With GGA-PBEsol, we obtain for Pd substituting for Ni in L12 PtNi$_{3}$ (1 in 24) an energy of substitution of 0.26 eV. Calculations on Si substituting for Ga in YPd3Ga4 in P4/mmm (1 in 16) with SG4 (remark: doubtful: it includes the strain energy of another functional's geometry) yield an energy of substitution of -0.10 eV. With PET-OMat-S (machine-learned potential), we obtain for I substituting for Te (site 2 of 4) in ordered Hf$_{0.5}$Ti$_{0.5}$Te$_{2}$ in P-3m1 (1 in 24) (remark: doubtful: it includes the strain energy of another functional's geometry) an energy of substitution of -0.36 eV. Calculations on As substituting for W in W$_{2}$B in I4/mcm (1 in 16) with HSE06 yield an energy of substitution of 2.89 eV. With r²SCAN, we obtain for Fe substituting for vanadium (site 2 of 2) in NbV$_{4}$B$_{6}$ in Cmmm (1 in 16) (remark: doubtful: it includes the strain energy of another functional's geometry) an energy of substitution of 1.82 eV. With r²SCAN, we obtain for Ag substituting for Cu (site 1 of 3) in Ca$_{4}$Cu$_{3}$Al in Pmm2 (1 in 12) an energy of substitution of -0.37 eV. With r2SCAN-L, we obtain for Sb substituting for Ge (site 2 of 4) in Sc2Nb3Ge3 in Amm2 (1 in 12) (remark: doubtful: it includes the strain energy of another functional's geometry) an energy of substitution of 0.48 eV. Calculations on Se substituting for S (site 1 of 3) in In2S3 in I41/amd (1 in 24) with MACE-MPA-0 (machine-learned potential) yield an energy of substitution of 0.20 eV.